We ran B2GP-PLYP-D3(BJ)//ωB97X-D3(BJ) on gaseous TaH2⁻ (triplet, anion of: tantalum dihydride) (remark: the singlet is spin-contaminated, so the true gap is probably about twice this; a ground state's spin is unsure; spin-contaminated) and found that its electronic energy of the singlet relative to the triplet is 0.22 eV. When gaseous RhI (name: rhodium monoiodide) is calculated with r²SCAN-D4//ωB97X-D3(BJ) (remark: the singlet is spin-contaminated, so the true gap is probably about twice this), the electronic energy of the singlet relative to the triplet is 0.40 eV. When gaseous Ru(O)H⁺ (triplet, cation of: hydridooxoruthenium) is calculated with ωB97M-V//ωB97X-D3(BJ) (remark: the singlet is spin-contaminated, so the true gap may differ much; a ground state's spin is unsure), the electronic energy of the singlet relative to the triplet is 0.05 eV. When gaseous V(OMe)3 (name: trimethoxovanadium) is calculated with PBE0-D3(BJ)//ωB97X-D3(BJ) (remark: the singlet is spin-contaminated, so the true gap may differ much), the electronic energy of the singlet relative to the triplet is 0.32 eV. We ran PBE0-D3(BJ)//ωB97X-D3(BJ) on gaseous IrI2⁺ (triplet, cation of: iridium diiodide) (remark: the singlet is spin-contaminated, so the true gap is probably about twice this; a ground state's spin is unsure) and found that its electronic energy of the singlet relative to the triplet is 0.18 eV. When gaseous IrS3⁻ (triplet, anion of: iridium trisulfide) is calculated with PBE0-D3(BJ)//ωB97X-D3(BJ) (remark: the singlet is spin-contaminated, so the true gap is probably about twice this), the electronic energy of the singlet relative to the triplet is 0.28 eV. When gaseous RhCp2⁻ (triplet, anion of: bis(cyclopentadienyl)rhodium) is calculated with PBE0-D3(BJ)//ωB97X-D3(BJ) (remark: the singlet is spin-contaminated, so the true gap is probably about twice this), the electronic energy of the singlet relative to the triplet is 0.24 eV. When gaseous WF4(OH)⁻ (triplet, anion of: tetrafluoro(hydroxo)tungsten) is calculated with B2GP-PLYP-D3(BJ)//ωB97X-D3(BJ) (remark: the singlet is spin-contaminated, so the true gap may differ much; a ground state's spin is unsure), the electronic energy of the singlet relative to the triplet is 0.19 eV. We ran B2GP-PLYP-D3(BJ)//ωB97X-D3(BJ) on gaseous Ni(NH2)⁻ (triplet, anion of: amidonickel) (remark: the singlet is spin-contaminated, so the true gap is probably about twice this; a ground state's spin is unsure) and found that its electronic energy of the singlet relative to the triplet is -0.45 eV. When gaseous Ru(iPrCp)⁻ (triplet, anion of: (isopropylcyclopentadienyl)ruthenium) is calculated with r²SCAN-D4//ωB97X-D3(BJ) (remark: the singlet is spin-contaminated, so the true gap is probably about twice this; a ground state's spin is unsure), the electronic energy of the singlet relative to the triplet is 0.23 eV. We ran ωB97M-V//ωB97X-D3(BJ) on gaseous CrOBr⁺ (triplet, cation of: bromooxochromium) (remark: the singlet is spin-contaminated, so the true gap is probably about twice this; a ground state's spin is unsure) and found that its electronic energy of the singlet relative to the triplet is 0.50 eV. When gaseous Nb(NtBu)Br2⁻ (triplet, anion of: dibromo(tert-butylimido)niobium) is calculated with PBE0-D3(BJ)//ωB97X-D3(BJ) (remark: the singlet is spin-contaminated, so the true gap may differ much), the electronic energy of the singlet relative to the triplet is 0.21 eV. When gaseous OsOF3⁺ (triplet, cation of: trifluorooxoosmium) is calculated with r²SCAN-D4//ωB97X-D3(BJ), the electronic energy of the singlet relative to the triplet is 0.26 eV. We ran PBE0-D3(BJ)//ωB97X-D3(BJ) on gaseous SeI⁺ (triplet, cation of: selenium monoiodide) (remark: the singlet is spin-contaminated, so the true gap is probably about twice this) and found that its electronic energy of the singlet relative to the triplet is 0.26 eV. We ran ωB97M-V//ωB97X-D3(BJ) on gaseous Mo(O)HCl (name: chlorohydridooxomolybdenum) (remark: the singlet is spin-contaminated, so the true gap is probably about twice this) and found that its electronic energy of the singlet relative to the triplet is 0.33 eV. When gaseous C2F⁺ (triplet, cation of: fluoroethynyl radical) is calculated with ωB97M-V//ωB97X-D3(BJ) (remark: the singlet is spin-contaminated, so the true gap is probably about twice this), the electronic energy of the singlet relative to the triplet is 0.47 eV. When gaseous SnEt⁻ (triplet, anion of: ethyltin) is calculated with r²SCAN-D4//ωB97X-D3(BJ) (remark: the singlet is spin-contaminated, so the true gap is probably about twice this), the electronic energy of the singlet relative to the triplet is 0.19 eV. We ran PBE0-D3(BJ)//ωB97X-D3(BJ) on gaseous SbBr2⁻ (triplet, anion of: antimony dibromide) (remark: a ground state's spin is unsure) and found that its electronic energy of the singlet relative to the triplet is 0.08 eV. We ran PBE0-D3(BJ)//ωB97X-D3(BJ) on gaseous CuI2⁺ (triplet, cation of: copper diiodide) (remark: the singlet is spin-contaminated, so the true gap is probably about twice this; a ground state's spin is unsure) and found that its electronic energy of the singlet relative to the triplet is 0.04 eV. We ran ωB97M-V//ωB97X-D3(BJ) on gaseous SOBr⁻ (triplet, anion of: bromooxosulfur) (remark: a ground state's spin is unsure) and found that its electronic energy of the singlet relative to the triplet is 0.09 eV. We ran r²SCAN-D4//ωB97X-D3(BJ) on gaseous NbCl2⁻ (triplet, anion of: niobium dichloride) (remark: the singlet is spin-contaminated, so the true gap is probably about twice this; a ground state's spin is unsure) and found that its electronic energy of the singlet relative to the triplet is -0.03 eV. We ran B2GP-PLYP-D3(BJ)//ωB97X-D3(BJ) on gaseous RuMe(CO)⁻ (triplet, anion of: carbonyl(methyl)ruthenium) (remark: a ground state's spin is unsure) and found that its electronic energy of the singlet relative to the triplet is -0.23 eV. When gaseous ZrCpF (name: (cyclopentadienyl)fluorozirconium) is calculated with r²SCAN-D4//ωB97X-D3(BJ) (remark: the singlet is spin-contaminated, so the true gap is probably about twice this), the electronic energy of the singlet relative to the triplet is 0.14 eV. We ran ωB97M-V//ωB97X-D3(BJ) on gaseous Ru(CO) (name: carbonylruthenium) (remark: the singlet is spin-contaminated, so the true gap is probably about twice this) and found that its electronic energy of the singlet relative to the triplet is 0.30 eV.